Calculated properties

| Crystal | Space group | Case | Functional | Remark | Result |
|---|---|---|---|---|---|
| Al4 Ga2 P1 Sb5 | P3m1, #156 | - | HSE12 | - | onset of strong absorption (10 per μm) 2.785 eV; reflectance at 589 nm 31.79 %; refractive index at 589 nm 3.581; extinction coefficient at 589 nm 0.118; refractive index at 193 nm 1.155; extinction coefficient at 193 nm 2.826 |
| Al1 Ca2 Si3 Zn4 | C222, #21 | - | optB86b-vdW | doubtful: it includes the strain energy of another functional's geometry | formation energy -0.24 eV/atom |
| B6 Co21 Mn2 | Fm$\bar{3}$m, #225 | under biaxial strain of -0.75% in the (001) plane | PET-OMat-S (machine-learned potential) | - | volume 9.5 Å³/atom |
| Au1 Sn1 Zr1 | P6$_3$mc, #186 | - | r2SCAN meta-GGA | - | volume 21.0 Å³/atom |
| Pb3S2Te | P-3m1 | P-3m1 order with 33% unlike pairs | HSE06 hybrid DFT | - | calculated band gap 0.95 eV |
| Co4 Ge6 V1 | I$\bar{4}$2m, #121 | - | PET-OMat-S (machine-learned potential) | without LO-TO splitting | highest zone-center phonon frequency 334 cm-1 |
| Cd2 In1 Sc3 | P4/mmm, #123 | - | BEEF-vdW | - | formation energy -0.30 eV/atom |
| Al1 O8 Tl1 W2 | P$\bar{3}$m1, #164 | - | rSCAN | doubtful: it includes the strain energy of another functional's geometry | formation energy -2.38 eV/atom |